BaAl2O4 (Ama2) by DFT (r2SCAN) (remark: signs depend on the cell's orientation) → electrons' part of the Pockels coefficient (r33) 0.52 pm/V, electrons' part of the Pockels coefficient (r51) -0.17 pm/V, electrons' part of the Pockels coefficient (r23) -0.41 pm/V, electrons' part of the Pockels coefficient (r13) -0.16 pm/V, electrons' part of the Pockels coefficient (r42) -0.42 pm/V
tetragonal ZnGaAlTe₄ (I-4) by r²SCAN and r²SCAN+rVV10 (remark: signs depend on the cell's orientation) → electrons' part of the Pockels coefficient (r41) -4.16 pm/V, electrons' part of the Pockels coefficient (r63) -4.21 pm/V, electrons' part of the Pockels coefficient (r51) 0.49 pm/V, electrons' part of the Pockels coefficient (r13) 0.49 pm/V
BaMg2BiSb (P3m1) by r²SCAN and r²SCAN+rVV10 (remark: signs depend on the cell's orientation) → electrons' part of the Pockels coefficient (r33) 0.53 pm/V, electrons' part of the Pockels coefficient (r13) 0.14 pm/V, electrons' part of the Pockels coefficient (r22) 0.20 pm/V, electrons' part of the Pockels coefficient (r51) 0.14 pm/V
triclinic ordered Hf₀.₇₅Zr₀.₂₅O₂ (P1) by DFT (r2SCAN) (remark: signs depend on the cell's orientation) → electrons' part of the Pockels coefficient (r32) -0.84 pm/V, electrons' part of the Pockels coefficient (r22) 1.35 pm/V, electrons' part of the Pockels coefficient (r12) -0.45 pm/V, electrons' part of the Pockels coefficient (r43) -0.84 pm/V, electrons' part of the Pockels coefficient (r61) -0.47 pm/V, electrons' part of the Pockels coefficient (r33) -0.03 pm/V